DFT results

* a-Si0.94Y0.06O1.05N0.62: HSE06 (remark: a learned potential made the glass) calculated gap with tail states 4.364 eV
* a-Si0.51La0.49O1.41N0.23: HSE06 (remark: a learned potential made the glass) calculated gap with tail states 4.679 eV
* a-Si0.94Ti0.06O1.26N0.49: HSE06 (remark: a learned potential made the glass) calculated gap with tail states 3.096 eV
* a-Si0.78Y0.22O0.98N0.6: HSE06 (remark: a learned potential made the glass) calculated gap with tail states 4.267 eV
* amorphous Si61La22Y17 oxynitride with 37% N: HSE06 (remark: a learned potential made the glass) calculated gap with tail states 4.162 eV
* a-SiYOxNy (Si:Y = 73:27, O:N = 88:12): HSE06 (remark: a learned potential made the glass) calculated gap with tail states 5.039 eV
* amorphous Si88Mg12 oxynitride with 32% N: HSE06 (remark: a learned potential made the glass) calculated gap with tail states 4.351 eV
* a-Si0.48Y0.41La0.11O1.33N0.27: HSE06 (remark: a learned potential made the glass) calculated gap with tail states 4.550 eV
* amorphous Al2O3/TiO2-doped SiO2 (13 mol% Al2O3 and 7.9 mol% TiO2): HSE06 (remark: a learned potential made the glass) calculated gap with tail states 4.896 eV
* a-Y2O3-Al2O3-SiO2 (32 mol% Y2O3 and 28 mol% Al2O3, balance SiO2): HSE06 (remark: a learned potential made the glass) calculated gap with tail states 5.514 eV
* a-Si0.75Y0.25O1.48N0.26: r²SCAN (remark: a learned potential made the glass) calculated gap with tail states 3.945 eV
* a-SiO2-Al2O3-Y2O3 (15.2 mol% Al2O3 and 11.4 mol% Y2O3, balance SiO2): HSE06 (remark: a learned potential made the glass) calculated gap with tail states 5.650 eV
* a-SiO2-Y2O3-MgO (28.9 mol% MgO and 15.6 mol% Y2O3, balance SiO2): HSE06 (remark: a learned potential made the glass) calculated gap with tail states 5.625 eV
* a-MgO-SiO2 (47 mol% SiO2, balance MgO): HSE06 (remark: a learned potential made the glass) calculated gap with tail states 5.537 eV
* a-Si0.57La0.43O1.48N0.2: HSE06 (remark: a learned potential made the glass) calculated gap with tail states 4.992 eV
* a-SrO-SiO2-MgO (35 mol% SiO2 and 17 mol% MgO, balance SrO): HSE06 (remark: a learned potential made the glass) calculated gap with tail states 4.973 eV
* amorphous Si74Al18Y8 oxide: r²SCAN (remark: a learned potential made the glass) calculated gap with tail states 4.883 eV
* a-Al0.45Si0.42La0.13O0.98N0.48: HSE06 (remark: a learned potential made the glass) calculated gap with tail states 4.286 eV
* a-Si0.62Al0.23Ta0.15O1.68N0.19: r²SCAN (remark: a learned potential made the glass) calculated gap with tail states 3.180 eV
* amorphous Sc2O3-doped SiO2 (6.4 mol% Sc2O3): HSE06 (remark: a learned potential made the glass) calculated gap with tail states 6.256 eV
* a-La0.54Si0.39Ta0.07O1.42N0.23: HSE06 (remark: a learned potential made the glass) calculated gap with tail states 4.677 eV
* amorphous Al56Mg25Si11Ti8 oxide: HSE06 (remark: a learned potential made the glass) calculated gap with tail states 4.460 eV
* a-Al2O3-Sc2O3-SiO2 (37.4 mol% SiO2 and 18.7 mol% Sc2O3, balance Al2O3): HSE06 (remark: a learned potential made the glass) calculated gap with tail states 5.369 eV
* amorphous Y2O3-doped SiO2 (8.1 mol% Y2O3): HSE06 (remark: a learned potential made the glass) calculated gap with tail states 6.151 eV